TiNbBi2 in P4mm was studied in DFT (r2SCAN), where its bulk resistivity at room temperature equals 17.0 μΩ-cm.

Cs2PdI2Cl4 in I4/mmm was studied in r2SCAN+rVV10, where its K_0 equals 20 GPa.